hexagonal hafnium cobalt phosphide Hf₂Co₁₂P₇ (P6̄); DFT-r2SCAN; net magnetization 0.35 T; spin polarisation P(E_F) 37 %
tetragonal TaMnPt₂ intermetallic (P4/mmm); DFT-r2SCAN; net magnetization 0.38 T; spin polarisation P(E_F) -66 %